Simulation summary

NiAg₂Cu₂Ir₂ in Cm, monoclinic by MS-PBEl (remark: doubtful: it includes the strain energy of another functional's geometry) → ΔH_mix relative to NiAg₂Cu₄ (Cm) and NiAg₂Ir₄ (Cm) 94.73 meV atom⁻¹